Calculated properties

## Ag2RbF5 (C2/c, No. 15)
r2SCAN results
ΔE_f: -1.7 eV/atom

## RhFeCaGe2 (I-4m2, No. 119)
r2SCAN results
ΔE_f: -0.6 eV/atom

## Ga4NaI5 (I4/m, No. 87)
r²SCAN+rVV10 results
ΔE_f: -0.5 eV/atom

## SnHfGe2O7 (C2, No. 5)
r2SCAN results
ΔE_f: -2.2 eV/atom

## Ac2SrH8 (Immm, No. 71)
r2SCAN results
ΔE_f: -0.7 eV/atom

## In13Mg3 (Amm2, No. 38)
r2SCAN results
ΔE_f: 0.0 eV/atom

## SnLa2CaO (P4/mmm, No. 123)
r²SCAN+rVV10 results
ΔE_f: -1.7 eV/atom

## MoLaPO (P4/nmm, No. 129)
r2SCAN results
ΔE_f: -2.1 eV/atom